Within HSE06, Li5AuAs2 [Pmma] is found to have a computed min. direct gap of 1.11 eV.